| Formula | Symmetry | System | Theory | Remark | Substitution energy [eV] |
|---|---|---|---|---|---|
| InSc2YN4 | Cmmm | Ge-on-In substitution (Ge_In), 1 in 6 | PET-OMat-S (machine-learned potential) | - | 0.6 |
| In2PdHf | P4/mmm | Ga-on-In substitution (Ga_In), 1 in 16 | PET-OMAD-S (machine-learned potential) | - | -0.2 |
| Sn2InAu7Sb2 | Fmmm | Ga-on-Au substitution (Ga_Au) (6-fold site), 1 in 14 | SevenNet-0 (machine-learned potential) | - | 0.0 |
| Rh2ZrSc | P4/mmm | Hf-on-Sc substitution (Hf_Sc), 1 in 8 | PET-OMAD-S (machine-learned potential) | - | 0.3 |
| calcium tin oxide CaSnO₃ | #148 | substitutional Re impurity at the Sn site, 1 in 8 | PET-OMat-S (machine-learned potential) | - | 1.8 |
| SnKH | P-1 | In-on-Sn substitution (In_Sn), 1 in 12 | r²SCAN+D3(BJ) | - | 0.5 |
| CoFe3 | C2/m | Ni-on-Fe substitution (Ni_Fe) (site 2 of 3), 1 in 24 | HSE06 | doubtful: it includes the strain energy of another functional's geometry | 0.1 |
| In2Cu2Pd2TiZr | P-4m2 | Pb-on-In substitution (Pb_In) (14-fold site), 1 in 8 | PBEsol | - | 0.7 |
| Ba2Pd4ZnAs3 | P-4m2 | Cu substituting for Pd (site 2 of 3), 1 in 16 | r2SCAN | - | 0.5 |
| AlGaB2As4 | Amm2 | In-on-Al substitution (In_Al), 1 in 4 | r2SCAN | - | 1.1 |
| Ag2Ca | Imma | Hf-on-Ca substitution (Hf_Ca), 1 in 8 | r²SCAN+SOC | doubtful: it includes the strain energy of another functional's geometry | 2.1 |
| GaIn5Sb6 | Cm | Te-on-Sb substitution (Te_Sb) (site 4 of 6), 1 in 18 | vdW-DF2 | doubtful: it includes the strain energy of another functional's geometry | -0.5 |
| V5S4 | I4/m | Sb-on-vanadium substitution (Sb_V) (12-fold site), 1 in 15 | MACE-MPA-0 (machine-learned potential) | - | 3.2 |
| AlB2-type HfB2 | P6/mmm | Cd substituting for Hf, 1 in 8 | r2SCAN | - | 6.0 |
| SnInTi4C2 | P-6m2 | Zn-on-In substitution (Zn_In), 1 in 4 | r2SCAN | doubtful | 0.5 |
| zinc-blende GaN | F-43m | Sc substituting for Ga, 1 in 16 | BEEF-vdW | - | -1.9 |